formula, symmetry, system, method, remark, calculated band gap [eV], experiment
h-boron nitride, "P63/mmc, hexagonal", -1.6% axial strain in the [1-100] direction, HSE06@PBE, "doubtful: the k-points may have missed a band edge, or a crossing of bands", 4.83, "unstrained BN (hexagonal, P63/mmc): band gap 6.4 eV (approximate)"